Calculated properties

Crystal & Symmetry & Theory & Volume per atom [Å³ per atom] \\
\hline
trigonal CsMgSbBr$_{6}$ & P312 & PBEsol & 38.7 \\